compound & case & theory & remark & bulk energy change from the unstrained monoclinic (P21/c) phase to the parent crystal at the slab's strain [meV per cation] \\
\hline
free-standing (110) slab of tetragonal (P42/nmc) HfO2 with 6 cation layers & orientation referred to a 3.6 Å × 3.6 Å × 5.2 Å cell, in-plane strain ε_xx = ε_yy = +1.5%, uncovered faces, symmetry kept fixed & LDA on r2SCAN+rVV10 geometries & not checked against measurements & 160.3 \\